Within DFT-PBEsol, NiRuAl3 in No. 67 (superlattice with 2/2 periodicity) is found to have a near-Fermi-level density of states (DOS, window half-width ≈ 0.4 eV) of 0.388 states/eV per atom.